DFT results

adsorbed SiClN(C(CH3)(NCH3))(CH3) on the Si-terminated NiSi2(111) surface was studied in rev-vdW-DF2, where its silicon–chlorine bond length in the adsorbate equals 2.10 Å.